Compound	Symmetry	Theory	Result
FeNiRh2Zn2	P-3m1, no. 164	r2SCAN	density 9.79 g/cm³; cohesive energy 4.20 eV/atom; states at Fermi level 0.227 per eV per atom
Sc2Zr17Cu6Ga3Si25S4	Amm2, no. 38	r2SCAN	density 5.37 g/cm³; energy above competing phases 44 meV/atom; cohesive energy 5.46 eV/atom; states at Fermi level 0.26 per eV per atom
ZnAl2SnAs4	I-4, no. 82	r2SCAN	density 4.65 g/cm³; energy above competing phases 5 meV/atom; cohesive energy 3.36 eV/atom
MgCd15Zn16Te31S	Cm, no. 8	HSEsol	density 5.74 g/cm³